DFT results

Calculations on WSe2 on BiTeBr with HSE06 with r2SCAN's spin-orbit shift (remark: unreliable, as it has next to no gap) yield a computed band gap of the bottom layer of 1.41 eV and a computed band gap of the top layer of 1.72 eV.
Calculations on the HfGe2(010)/WO3(001) interface with r2SCAN+rVV10 yield a d_min (film–substrate) of 2.02 Å and an interface dipole potential step ΔV of -2.07 eV.
Calculations on Fm-3m MgSe(100) on P-4m2 Si3Ge(110) [diamond structure (100)] with r2SCAN+rVV10 yield a d_min (film–substrate) of 2.48 Å and an interface dipole potential step ΔV of -1.27 eV.
Calculations on Fm-3m Al(110) on Cmcm BaCu4S3(011) with r2SCAN+rVV10 yield a d_min (film–substrate) of 2.38 Å and an interface dipole potential step ΔV of 0.164 eV.
Calculations on the LaMg3(110)/YAlO3(001) interface with r2SCAN+rVV10 with HSE06 band edges (remark: this method failed a lab check: a barrier's change between two metals on one substrate) yield an n-type barrier height of 2.74 eV and a p-type barrier height of 4.62 eV.
With r2SCAN+rVV10, we obtain for the AgLaOS(102)/CuGaTe2(110) interface a work of interfacial separation of 0.653 J/m2, a d_min (film–substrate) of 1.88 Å and an interface dipole potential step ΔV of -0.450 eV.
Calculations on Fm-3m TiN(100) on P63/mmc LaSeF(10-10) with r2SCAN+rVV10 yield a d_min (film–substrate) of 2.05 Å and an interface dipole potential step ΔV of -0.287 eV.
Calculations on the Fe(110)/V3Ge(110) interface with r2SCAN+rVV10 yield a work of interfacial separation of 5.23 J/m2, a d_min (film–substrate) of 2.25 Å and a CPD of 1.34 eV.